Calculated properties

Ni4 cluster adsorbed on clean GaN(10-10), unreacted with the surface
functional: PBEsol
remark: the same calculation in r2SCAN+rVV10 missed its lab check
energy of the heaped or upright form less the flat-lying form: 0.74 eV

otherwise hydrogen-saturated 2×1 silicon (001) surface, band of the antisymmetric C-H stretch of CH3 bonded to Ge (2 modes per cell) at the reacting site after the step SiH3CH3(g) → SiH3* + CH3* (at the two atoms of one dimer (bare Ge and bare Ge)), 2.4 nm² cell
functional: r²SCAN+rVV10
remark: the product may have lower forms
intensity-weighted band center in the harmonic approximation: 3127 cm-1
anharmonic wavenumber estimated from a Morse potential: 2998 cm-1
harmonic frequency with H replaced by D: 2316 cm-1